DFT results

WC run on MgTiIrAl(110) (F-43m), 4.4-Å-thick slab finished: work function φ = 4.1 eV